r2SCAN meta-GGA gives AcAl$_2$ (space group Imma) (remark: another defect is cheaper) a minimum swap energy ΔE$_{swap}$ over pairs of unlike atoms of 3.49 eV.
r2SCAN meta-GGA predicts that CsRb$_2$Bi$_2$Nb$_3$O$_{12}$ (space group R32) has a formation energy of -2.3 eV per atom.
r²SCANh predicts that CdAl$_{12}$Sn$_5$O$_{24}$ (space group Pm) has a formation energy of -2.7 eV per atom.
r2SCAN meta-GGA predicts that YBiTe (space group P4/nmm) has a calculated bandgap energy of 0.0 eV.
r²SCAN+rVV10 predicts that AcSBr (space group P2$_1$/c) has a volume of 32 A^3/atom.
mBJ gives Cd$_5$(SH)S$_4$Cl (space group Pmn2$_1$) a calculated TB-mBJ direct–fundamental bandgap difference ΔE$_g$ of 0.00 eV.
r2SCAN meta-GGA gives KNbN$_2$ (space group P3$_1$21) a net magnetization of 0.0 μ_B/atom.
r²SCAN+rVV10 predicts that BiTa$_6$O$_{10}$(AsO$_4$)$_5$ (space group P$\bar{4}$) has a formation energy of -2.2 eV per atom.
r2SCAN meta-GGA gives Co8Ni (space group I4/mmm) a formation energy of 0.0 eV per atom.
the study of a defect (r²SCAN, against HSE06's band edges) gives the F interstitial in AlTaO$_4$ (space group Pbcn) an E$_{form}$ (mid-gap Fermi level, growth conditions favoring the defect) of 4.13 eV and a F_i formation energy (E$_F$ at midgap, elemental F reference) of 1.23 eV.
optB86b-vdW gives Zr3TiTe2 (space group P4mm) a formation energy of -0.6 eV per atom.
HSE06 hybrid DFT gives Ge$_3$Te$_2$O$_{12}$ (space group P$\bar{6}$) a net magnetization of 0.0 μ_B/atom.
r2SCAN meta-GGA gives MgRh$_2$Ga (space group P4/mmm) a net magnetization of 0.0 μ_B/atom.
r2SCAN meta-GGA gives Li$_4$Sr$_3$Si$_2$N$_6$(201) surface (space group C2/m) a valence band maximum below the vacuum level of 2.5 eV.
r2SCAN meta-GGA gives SnSi$_2$O$_5$ (space group P2$_1$/c) a volume of 16 A^3/atom.
HSE06 hybrid DFT predicts that KNaAl$_2$Te$_2$S$_2$ (space group P42$_1$2) has a calculated minimum direct band gap of 3.02 eV and a calculated electronic band gap E$_g$ with SOC included of 2.86 eV.
r²SCAN+D4 gives GaTeI (space group Pnma) an E$_{exf}$ of 12.5 meV Å⁻².
HSE06 hybrid DFT gives BaCu$_2$O$_2$ (space group I4$_1$/amd) a calculated minimum direct band gap of 2.61 eV, a calculated electronic band gap E$_g$ with SOC included of 2.57 eV, a crystallographic density D$_x$ of 5.92 g/cm³ and an energy relative to competing phases of -51 meV atom⁻¹.
HSE06 hybrid DFT predicts that PdSe (space group P4$_2$/mbc) has a calculated minimum direct band gap of 0.99 eV.
r²SCAN+rVV10 gives Cs$_2$TaVN$_4$ (space group I$\bar{4}$) a calculated bandgap energy of 1.4 eV.
r2SCAN meta-GGA predicts that HfCoSi(101) surface (space group Pnma) has a work function of 3.6 eV.
r2SCAN meta-GGA predicts that KLiTh$_2$O$_5$ (space group I4/mcm) has a formation energy of -3.2 eV per atom.
r2SCAN meta-GGA predicts that Hf$_2$NbC$_2$(010) surface (space group C2/c) has a surface energy γ of 2.7 J/m².
r2SCAN meta-GGA gives a neutral missing O atom in pyrochlore Dy$_2$Hf$_2$O$_7$ (remark: 4f moments left out) a vacancy-induced change in total magnetic moment of 0.00 Bohr magnetons.